## orthorhombic La2NiGaSi2 (lanthanum nickel gallium silicide) [Imm2], (100) slab, 8.3 Å film
HSE06 hybrid DFT results
near-Fermi-level density of states (DOS, window half-width ≈ 0.2 eV): 0.408 states/eV per atom

## orthorhombic ordered RbI0.25Cl1.75 [Amm2]
HSE06 hybrid DFT results
nearest-neighbor distance averaged over I atoms: 3.381 Å

## monoclinic Ca2AgGaN (calcium silver gallium nitride) [P2_1/m], (001) slab, 14.7 Å film
HSE12s results
near-Fermi-level density of states (DOS, window half-width ≈ 0.2 eV): 0.286 states/eV per atom

## orthorhombic ScInTe3 (scandium indium telluride) [Cmc2_1], ultrathin sheet, 1 layer
HSE03 results
IP: 5.6 eV

## hexagonal CuY3SiSe7 [P6_3], neutral vacancy on the yttrium sublattice (V_Y), 24-atom cell, from the pure elements
HSE06 hybrid DFT results
remark: doubtful: it includes the strain energy of another functional's geometry
formation enthalpy: 8.4 eV

## trigonal Ca-Au-Ag-Zn compound CaAu2AgZn2 [P-3m1], lithium replacing zinc (Li_Zn), 1 in 12
HSE06 hybrid DFT results
near-Fermi-level density of states (DOS, window half-width ≈ 0.4 eV): 0.332 states/eV per atom

## orthorhombic LaCrS3 (lanthanum chromium sulfide) [Pnma], (001) slab, 19.4 Å film
DFT (PBEsol) results
magnetic moment: 0.6 μB/atom

## tetragonal Ru-Fe-Ir compound Ru4FeIr4 [I4/mmm]
DFT (PBEsol) results
magnetic moment: 0.1 μB/atom

## Mg2NF [I41/amd], (110) surface, 5.9 Å film
r2SCAN meta-GGA results
IP: 3.9 eV

## orthorhombic CaCuO2 (calcium copper oxide) [Cmcm], (001) slab, 3.8 Å film
HSE06 hybrid DFT results
IP: 5.1 eV

## orthorhombic Sc-Co-Al compound ScCo4Al8 [Immm]
r²SCAN+SOC results
near-Fermi-level density of states (DOS, window half-width ≈ 0.4 eV): 0.653 states/eV per atom

## monoclinic Sc2ZnSnN4 (scandium zinc tin nitride) [Pm], neutral vacancy on the nitrogen sublattice (V_N) (next to 3 Sc and 1 Sn), 32-atom cell
PBE0 results
theoretical HOMO-LUMO gap: 1.371 eV
cell spin magnetic moment: 1 μB
largest local magnetic moment (spin contribution): 0.067 μB

## (100) tetragonal Au-Cu compound Au3Cu surface [I4/mmm], 5.9 Å film
DFT (PBEsol) results
γ_surf: 1.3 J/m2

## trigonal Ta5NbC6 (tantalum niobium carbide) [P-3m1], neutral tantalum-on-niobium antisite defect (Ta_Nb), 48-atom cell, from the pure elements
DFT (PBEsol) results
formation enthalpy: -0.1 eV

## YCoGe2 [Cmcm], (100) surface, 6.1 Å film
HSE06 hybrid DFT results
near-Fermi-level density of states (DOS, window half-width ≈ 0.2 eV): 0.515 states/eV per atom

## monoclinic Y-Co-Pd compound Y4CoPd [C2/c]
BEEF-vdW results
near-Fermi-level density of states (DOS, window half-width ≈ 0.4 eV): 1.172 states/eV per atom

## cubic Rb2AgCoCl6 (rubidium silver cobalt chloride) [Fm-3m], sulfur replacing chlorine (S_Cl), 1 in 24
r2SCAN meta-GGA results
remark: doubtful: the cells may be in different spin or electronic states, so their differences needn't come from the stated change
a: 9.992 Å
change in average atomic volume: 2.849 %

## monoclinic ordered Ge0.2Si0.8O2 [Cm], sulfur replacing oxygen (S_O) (site 3 of 7), 1 in 20
DFT-LDA results
remark: doubtful: it includes the strain energy of another functional's geometry
ΔE_sub: 3.8 eV

## trigonal CsYSnCl6 (cesium yttrium tin chloride) [P312], (11-20) slab, 3.6 Å film
HSE06 hybrid DFT results
IP: 7.0 eV

## hexagonal Ti2CAs [P6_3/mmc], aluminum replacing arsenic (Al_As), 25% Al
PBEsol+DMFT results
long-time d-shell moment in the paramagnet (maximum over sites): 0.103 μB
largest instantaneous d-shell moment m_inst: 1.564 μB

## orthorhombic K2NaInSb2 (potassium sodium indium antimonide) [Cmce], neutral vacancy on the antimony sublattice (V_Sb) (4-fold site), 24-atom cell
DD-RSH-CAM results
remark: doubtful: a hybrid seldom loses a moment, so this one has probably kept a false state from its start
theoretical maximum gap around the Fermi energy: 0.487 eV
theoretical HOMO-LUMO gap: 0.000 eV
cell spin magnetic moment: 0.000 μB
largest local magnetic moment (spin contribution): 0.000 μB

## orthorhombic In-Ga-Bi compound In8GaBi2 [Immm]
HSE06 hybrid DFT results
theoretical band-gap energy: 0.0 eV

## hexagonal Zr4ZnC2Bi [P-6m2]
r²SCAN+D3(BJ)-ATM results
near-Fermi-level density of states (DOS, window half-width ≈ 0.4 eV): 0.532 states/eV per atom

## (11-20) hexagonal Sc2SbTe surface [P6_3/mmc], 4.1 Å film
DFT (PBEsol) results
near-Fermi-level density of states (DOS, window half-width ≈ 0.2 eV): 0.851 states/eV per atom

## tetragonal Ag-Cu compound Ag7Cu [I4/mmm], neutral copper interstitial (Cu_i), 32-atom cell
HSE06 hybrid DFT results
near-Fermi-level density of states (DOS, window half-width ≈ 0.4 eV): 0.237 states/eV per atom

## Mg4AuCu2Ga [C2/m]
HSE06 hybrid DFT results
near-Fermi-level density of states (DOS, window half-width ≈ 0.4 eV): 0.252 states/eV per atom

## trigonal Cd5ZnTe6 (cadmium zinc telluride) [P31m], (10-10) slab, 6.8 Å film
HSEsol results
theoretical direct band gap: 2.520 eV

## chalcopyrite copper indium disulfide
PBE0 results
theoretical maximum gap around the Fermi energy: 1.961 eV
theoretical HOMO-LUMO gap: 1.961 eV
experiment: band gap 1.53 eV (chalcopyrite)

## (110) tetragonal Zr-Au compound Zr3Au surface [P4/mmm], 4.5 Å film
MS-B86bl results
near-Fermi-level density of states (DOS, window half-width ≈ 0.2 eV): 1.373 states/eV per atom

## orthorhombic TaIrSi (tantalum iridium silicide) [Pnma], (001) slab, 10.9 Å film
DFT (PBEsol) results
γ_surf: 3.2 J/m2

## (110) tetragonal Pt-Pd-Bi compound Pt4Pd4Bi surface [I4/mmm], 12.0 Å film
r2SCAN meta-GGA results
theoretical band-gap energy: 0.0 eV

## rhombohedral Ti6NbMoC4 (titanium niobium molybdenum carbide) [R3m], neutral vacancy on the carbon sublattice (V_C) (next to 1 Mo, 1 Nb and 4 Ti), 24-atom cell
DFT (PBEsol) results
near-Fermi-level density of states (DOS, window half-width ≈ 0.4 eV): 0.773 states/eV per atom